| formula | case | functional | remark | average bond distance in metal layer 7 counting from the face with the higher vacuum energy [angstrom] |
|---|---|---|---|---|
| substrate-free Hf0.5Zr0.5O2 film 7 cation layers thick, cut parallel to the (112) plane of the tetragonal P42/nmc crystal | pristine surface, alternating planes of hafnium and zirconium, indexed using lattice parameters 3.6, 3.6 and 5.2 Å | r²SCAN+rVV10 | not checked against measurements; it may have no barrier to the lower form; only metastable | 2.073 |